Simulation summary

compound; symmetry; functional; number of electrons in occupied 5s states per Sn atom; occupied Sn 5s band center relative to the Fermi level [eV]; number of electrons in occupied 5p states per Sn atom; occupied Sn 5p band center relative to the Fermi level [eV]
Sn5Fe3La2; C2/m; r2SCAN; 1.4; -7.67; 2.8; -2.96